HSE06 on r2SCAN+rVV10 geometries run on Hf0.5Zr0.5O2:(Y,H) in the polar Pca2₁ phase, 3.12% cation-site Y and 1.56% anion-site H, all stresses relaxed to zero, one SQS model Zr16Hf15YO63H, homogeneous (not domain-wall) switching with polar and spacer layers swapped (remark: not checked against measurements; may be too low, as this method's own top may lie elsewhere; another path to the same state is lower) finished: energy barrier to polarisation reversal, ΔEb = 52.4 meV per formula unit
HSE06 on r2SCAN+rVV10 geometries run on Sn-doped polar orthorhombic ZrO2 (Pca2₁) with Sn on 6.25% of cation sites, film orientation (111), biaxial strain 0%, one Zr30Sn2O64 SQS, switching path: uniform, polar ↔ spacer layer swap (remark: not checked against measurements) finished: energy barrier to polarisation reversal, ΔEb = 36.7 meV per formula unit
HSE06 on r2SCAN+rVV10 geometries run on wurtzite AlN with Mg on 12.5% of the cation sites and Zr on 12.5% of the cation sites, with the dopants filling adjacent basal planes in turn, stress-free, Al36Mg6Zr6N48 cell, lowest unconstrained path found for polarization reversal in 48 formula units (remark: not checked against measurements) finished: energy barrier to polarisation reversal, ΔEb = 67.2 meV per formula unit
DFT (r2SCAN) run on ZrO2 in the polar orthorhombic phase (space group Pca2_1, No. 29) with uncompensated V_O on 3.12% of O sites, (001) film at 0% biaxial strain, Zr32O62 cell, lowest unconstrained path found for polarization reversal in 32 formula units (remark: not checked against measurements; a path that begins at a vacancy wasn't tried) finished: energy barrier to polarisation reversal, ΔEb = 36.7 meV per formula unit
r2SCAN+rVV10 run on wz-ZnO with a cation-site Ca concentration of 25%, (0001) film with εxx = εyy = +3% in the film plane, one Zn36Ca12O48 SQS supercell, all dipoles reversed together via the layered hexagonal structure (remark: not checked against measurements) finished: energy barrier to polarisation reversal, ΔEb = 62.7 meV per formula unit, energy difference between the reversed and initial states at fixed dopant positions = 1.9 meV per formula unit, spontaneous polarization Ps (half the switched charge along c) = 53.6 μC/cm2
DFT (LDA) run on Hf0.5Zr0.5O2:(La,Ta) in the polar Pca2₁ phase, on 6.25% and 6.25% of cation sites respectively, film orientation (001), 0% biaxial strain, single quasi-random Hf14Zr14La2Ta2O64 supercell, lowest unconstrained path located for switching 32 formula units (remark: not checked against measurements; its saddle is one of uniform reversal) finished: energy barrier to polarisation reversal, ΔEb = 25.6 meV per formula unit
DFT (LDA) run on wz-GaN with a cation-site In concentration of 8.33%, (0001) film with εxx = εyy = 0% in the film plane, one Ga44In4N48 SQS supercell, all dipoles reversed together via the layered hexagonal structure (remark: not checked against measurements) finished: energy barrier to polarisation reversal, ΔEb = 570.0 meV per formula unit, energy difference between the reversed and initial states at fixed dopant positions = 0.0 meV per formula unit, spontaneous polarization Ps (half the switched charge along c) = 133.8 μC/cm2
DFT (r2SCAN) run on ZnO (wurtzite), Ce content 2.08% of cation sites, compensating cation vacancies 2.08% of cation sites, stress-free, single Zn46CeO48 special quasirandom structure, collective polarization reversal through the hexagonal-BN-like intermediate (remark: not checked against measurements) finished: energy barrier to polarisation reversal, ΔEb = 117.7 meV per formula unit, energy difference between the reversed and initial states at fixed dopant positions = -0.1 meV per formula unit, spontaneous polarization Ps (half the switched charge along c) = 88.0 μC/cm2